crystal, space group, system, experiment, theory, result
ZnGa2GeN4, I-42m, -, -, DFT-r2SCAN, mass per unit volume 6.10 g cm⁻³; energy relative to the most stable decomposition products 6 meV/atom; cohesive energy E_c 4.26 eV atom⁻¹
PdSn3O8, "R-3m, #166", -, -, r2SCAN+U+rVV10, mass per unit volume 6.72 g cm⁻³; energy relative to the most stable decomposition products 180 meV/atom
DyVO3, Pnma, -, -, DFT-r2SCAN, mass per unit volume 7.77 g cm⁻³; energy relative to the most stable decomposition products -50 meV/atom
Hf2ZrN4, "C2/m, #12", -, -, DFT-r2SCAN, mass per unit volume 8.99 g cm⁻³; energy relative to the most stable decomposition products 12 meV/atom; cohesive energy E_c 7.21 eV atom⁻¹
La4Ru, Pbcm, -, -, DFT-r2SCAN, mass per unit volume 6.56 g cm⁻³; energy relative to the most stable decomposition products 72 meV/atom; cohesive energy E_c 4.58 eV atom⁻¹; DOS at the Fermi level 1.13 per eV per atom
Ti2NiAl, I4/mmm, -, -, DFT-r2SCAN, mass per unit volume 5.17 g cm⁻³; energy relative to the most stable decomposition products 24 meV/atom; cohesive energy E_c 4.85 eV atom⁻¹; DOS at the Fermi level 0.73 per eV per atom
Pt2AuH2, "I4/mmm, #139", -, -, DFT-r2SCAN, mass per unit volume 17.67 g cm⁻³; energy relative to the most stable decomposition products 118 meV/atom; cohesive energy E_c 3.77 eV atom⁻¹; DOS at the Fermi level 0.18 per eV per atom
Ca4SiP4, "P-43n, #218", -, -, DFT-r2SCAN, mass per unit volume 2.49 g cm⁻³; energy relative to the most stable decomposition products -43 meV/atom; cohesive energy E_c 4.18 eV atom⁻¹
Sc2Ti3Si4, P21/c, -, -, DFT-r2SCAN, mass per unit volume 3.88 g cm⁻³; energy relative to the most stable decomposition products -32 meV/atom; cohesive energy E_c 5.40 eV atom⁻¹; DOS at the Fermi level 0.70 per eV per atom
CaMg2Bi2, P-3m1, -, "density = 5.8 g/cm³ (Al2CaSi2 type, direct density measurement)", DFT-r2SCAN, mass per unit volume 5.60 g cm⁻³; energy relative to the most stable decomposition products -92 meV/atom; cohesive energy E_c 2.72 eV atom⁻¹
MgPd4Si2, "P42/mnm, #136", no spin, -, DFT-r2SCAN, mass per unit volume 7.66 g cm⁻³; cohesive energy E_c 4.51 eV atom⁻¹; DOS at the Fermi level 0.428 per eV per atom
Cu2NiTeO6, Ibca, -, -, r2SCAN+U, mass per unit volume 6.24 g cm⁻³; energy relative to the most stable decomposition products 12 meV/atom
Ag2BeGeS4, "I-4, #82", -, -, DFT-r2SCAN, mass per unit volume 4.47 g cm⁻³; energy relative to the most stable decomposition products -2 meV/atom; cohesive energy E_c 3.69 eV atom⁻¹
NbRuB, "Cmcm, #63", -, -, DFT-r2SCAN, mass per unit volume 9.19 g cm⁻³; energy relative to the most stable decomposition products 174 meV/atom; cohesive energy E_c 6.77 eV atom⁻¹; DOS at the Fermi level 0.54 per eV per atom
cubic SrVO3, "Pm-3m, #221", -, -, DFT-r2SCAN, mass per unit volume 5.47 g cm⁻³; energy relative to the most stable decomposition products -15 meV/atom; cohesive energy E_c 6.04 eV atom⁻¹; DOS at the Fermi level 0.27 per eV per atom
CdC2N2H10Cl4, "P21/c, #14", -, -, r2SCAN+D4, mass per unit volume 2.29 g cm⁻³; energy relative to the most stable decomposition products 58 meV/atom